Computed values

Crystal, Symmetry, Case, Method, Remark, γ_surf [J/m²]
Tl2Cu2ZrTe4 (thallium copper zirconium telluride), "C222, #21", (010) facet, r2SCAN+rVV10, -, 0.3
Bi24Nb2O41 (bismuth niobium oxide), "P222, #16", (110) facet, DFT (r2SCAN), -, 0.5
intermetallic ZrNi2Al5, "I4/mmm, #139", "(001) facet, non-spin-polarized", r2SCAN+rVV10, -, 2.2
intermetallic BaAgZn, "P-6m2, #187", (10-12) facet, DFT (r2SCAN), -, 0.6
CoCu3Al6, P3m1, "(10-11) surface, no spin", DFT (r2SCAN), -, 1.5
intermetallic UMn, "Fd-3m, #227", (311) facet, DFT (r2SCAN), -, 2.1
intermetallic FeCo5Al4, "R-3m, #166", (0001) facet, DFT (r2SCAN), -, 2.5
SmMn6Sn4Ge2 (samarium manganese tin germanide), "P6/mmm, #191", (10-11) facet, DFT (r2SCAN), -, 1.0
Ti3TlN, Cmcm, (041) surface, DFT (r2SCAN), -, 1.9
zinc blende GeSi, "F-43m, #216", (110) facet, DFT (r2SCAN), -, 1.4
V5AlC2, Immm, (015) surface, DFT (r2SCAN), -, 2.7
intermetallic Ca2CoIn8, "P4/mmm, #123", (111) facet, DFT (r2SCAN), perhaps lowered by a distortion, 0.8
Cu2AlBS4, I-4, (103) surface, DFT (r2SCAN), -, 0.7
Fe2Co3Si (iron cobalt silicide), "P-3m1, #164", (10-13) facet, DFT (r2SCAN), -, 2.6
intermetallic ScRuZn2, "Fm-3m, #225", (111) facet, DFT (r2SCAN), -, 1.4
VSbO5, "C2/c, #15", (110) facet, r2SCAN+rVV10, -, 0.8